We ran r²SCAN molecular dynamics on one impact of a neutral 50 eV Ar atom on fluorinated monoclinic HfO2(-111), with 18.3 F per nm², after adding 6.1 HF per nm² (perpendicular impact on a slab at 0 K, lateral offsets of 1.12 Å from H lying 2.2 Å below the uppermost host atom and 0.58 Å from O lying 2.9 Å below it, depth negative above that atom) (remark: the total energy wasn't well conserved; one trajectory, not a mean) and found that its slab KE at t = 0.8 fs is 0.00 eV, its slab KE at t = 5 fs is 0.00 eV, its slab KE at t = 9.2 fs is 0.00 eV, its slab KE at t = 13.4 fs is 0.00 eV, its slab KE at t = 17.6 fs is 0.01 eV and its slab KE at t = 21.8 fs is 0.01 eV.